DFT results

crystal; system; theory; remark; removal energy (at the easiest site found, with any ligands taken from the surface) [eV]
hydroxylated α-Al2O3(0001) with 15.3 bridging OH/nm², after adsorption of 2.9 HCl/nm²; removal of one surface atom as AlCl3(g), surface area of 1.37 nm² per cell; r2SCAN+rVV10; "not checked against measurements; an upper bound"; 4.10
clean Ta(110) surface after uptake of 6.5 Cl atoms/nm²; removal of one surface atom as TaCl3(g), surface area of 0.92 nm² per cell; r2SCAN+rVV10; "not checked against measurements; an upper bound"; 9.23
HBr-covered Si(111)-(2×2) adatom–rest-atom reconstruction (7.8 HBr per nm², starting from the bare surface); removal of one surface atom as SiBr2(g), surface area of 1.53 nm² per cell; HSE06//r2SCAN+rVV10; "not checked against measurements; a rebuilt layer, which a real surface needn't reach; an upper bound"; 0.79
initially bare Ag(100), after adsorbing 9.0 F per nm²; removal of one surface atom as Ag(g), 1.33 nm² cell; RPBE//r2SCAN+rVV10; "not checked against measurements; an upper bound"; 2.17
O adsorbed on clean GaAs(110), coverage 0.7 nm⁻²; removal of one surface atom as GaO(g), surface area of 1.35 nm² per cell; r2SCAN+rVV10; "not checked against measurements; a rebuilt layer, which a real surface needn't reach; an upper bound"; 6.55
(100)-(2×1) Si0.5Ge0.5 with a single H on each dimer atom, having adsorbed 2.4 HCl per nm²; removal of one surface atom as SiCl3(g), surface area of 1.23 nm² per cell; RPBE//r2SCAN+rVV10; "not checked against measurements; a rebuilt layer, which a real surface needn't reach; an upper bound; one random arrangement of the alloy"; 2.18
rearranged F-bearing amorphous HfO2 surface at an adsorbed HF coverage of 5.0 nm⁻²; removal of one surface atom as HfF4(g), surface area of 1.20 nm² per cell; rev-vdW-DF2//r2SCAN+rVV10; "not checked against measurements; a rebuilt layer, which a real surface needn't reach; an upper bound; one patch of a glass that a learned potential made"; 2.56
initially bare cubic TaN(100) after substitution of 5.2 N per nm², each by 3 Cl; removal of one surface atom as TaCl5(g), surface area of 0.77 nm² per cell; rev-vdW-DF2//r2SCAN+rVV10; "not checked against measurements; a rebuilt layer, which a real surface needn't reach; an upper bound; r2SCAN+rVV10's magnetism here may be an artefact; the slab may be too thin; the starting surface has a lower form"; 8.33
β-Si3N4(10-10) with 4.5 NH2 and 4.5 NH per nm², after adsorbing 4.5 HCl per nm²; removal of one surface atom as NH3(g), 1.32 nm² cell; HSE06//r2SCAN+rVV10; "not checked against measurements; an upper bound"; 1.44
GaN (10-10) slab with every top Ga bonded to one NH2 and every top N to one H, after swapping 4.1 NH2/nm² for Br; removal of one surface atom as GaBr3(g), surface area of 0.99 nm² per cell; RPBE//r2SCAN+rVV10; "not checked against measurements; an upper bound"; 6.28
m-WO3(001), initially bare, θ(HF) = 3.7 nm⁻²; removal of one surface atom as H2O(g), surface area of 1.08 nm² per cell; RPBE//r2SCAN+rVV10; "not checked against measurements; an upper bound"; 0.50
initially bare InP(110), after adsorbing 5.4 I per nm²; removal of one surface atom as InI3(g), 1.47 nm² cell; r2SCAN+rVV10; "not checked against measurements; a rebuilt layer, which a real surface needn't reach; an upper bound"; 3.46
O-exchanged, initially bare ZrN(100) (2.4 N nm⁻² replaced); removal of one surface atom as Zr(g), surface area of 0.84 nm² per cell; RPBE//r2SCAN+rVV10; "not checked against measurements; an upper bound"; 6.93
Ge(111):Cl (1 ML Cl on the top Ge atoms) after adsorption of 14.4 O per nm²; removal of one surface atom as GeO(g), surface area of 1.25 nm² per cell; r2SCAN+rVV10; "not checked against measurements; a rebuilt layer, which a real surface needn't reach; an upper bound"; 4.96
clean Rh(111) surface after uptake of 16.1 F atoms/nm²; removal of one surface atom as RhF(g), surface area of 0.75 nm² per cell; rev-vdW-DF2//r2SCAN+rVV10; "not checked against measurements; a rebuilt layer, which a real surface needn't reach; an upper bound; r2SCAN+rVV10's magnetism here may be an artefact"; 5.02
HCl/anatase-TiO2(001) (coverage 5.5 nm⁻², clean starting surface); removal of one surface atom as TiCl4(g), surface area of 1.28 nm² per cell; RPBE//r2SCAN+rVV10; "not checked against measurements; a rebuilt layer, which a real surface needn't reach; an upper bound; the starting surface has a lower form"; 0.67
4H-SiC(11-20), originally bare, with an adsorbed HBr density of 7.5 nm⁻²; removal of one surface atom as SiBr(g), surface area of 1.07 nm² per cell; HSE06//r2SCAN+rVV10; "not checked against measurements; an upper bound"; 7.74
hydroxyl-terminated bixbyite Y2O3(111) (3.1 bridging OH nm⁻²) with an additional 1.0 HCl nm⁻² adsorbed; removal of one surface atom as H2O(g), surface area of 1.94 nm² per cell; HSE06//r2SCAN+rVV10; "not checked against measurements; a rebuilt layer, which a real surface needn't reach; an upper bound"; 1.73
clean Au(100) surface after uptake of 11.9 I atoms/nm²; removal of one surface atom as AuI3(g), surface area of 1.34 nm² per cell; rev-vdW-DF2//r2SCAN+rVV10; "not checked against measurements; a lower structure may exist; a rebuilt layer, which a real surface needn't reach; an upper bound"; 2.16
diamond(100)-(2×1), with one H on each dimer atom, after replacing 4.0 H per nm² by Br; removal of one surface atom as CBr2(g), surface area of 1.01 nm² per cell; rev-vdW-DF2//r2SCAN+rVV10; "not checked against measurements; an upper bound"; 9.77
AlN(0001), with OH on three in four of the top Al atoms and H2O on the rest, after adsorbing 4.0 HCl per nm²; removal of one surface atom as AlCl3(g), 1.00 nm² cell; RPBE//r2SCAN+rVV10; "not checked against measurements; a rebuilt layer, which a real surface needn't reach; an upper bound; the polar slab has an unscreened field; the starting surface has a lower form"; 2.21
initially bare Nb(110), after adsorbing 9.8 H per nm²; removal of one surface atom as Nb(g), 0.92 nm² cell; RPBE//r2SCAN+rVV10; "not checked against measurements; an upper bound"; 7.93
clean W(100) surface after uptake of 7.5 F atoms/nm²; removal of one surface atom as WF(g), surface area of 0.80 nm² per cell; RPBE//r2SCAN+rVV10; "not checked against measurements; an upper bound; r2SCAN+rVV10's magnetism here may be an artefact"; 7.37
bare hexagonal La2O3(0001) after exchange of 5.8 O/nm², each for 2 Br; removal of one surface atom as LaBr3(g), surface area of 1.20 nm² per cell; RPBE//r2SCAN+rVV10; "not checked against measurements; a rebuilt layer, which a real surface needn't reach; an upper bound"; 3.16